First-principles data

* In₄NP₂Sb (P-4m2), As_P, 1 of 8 replaced: GGA-PBE (remark: doubtful) density of states within about 0.4 eV of the Fermi level 0.136 states/eV per atom
* (11-20)-oriented BaSrO₂ surface (R-3m), 7.6 Å thick film: vdW-DF-cx (remark: doubtful: it includes the strain energy of another functional's geometry) surface energy 1.15 J/m²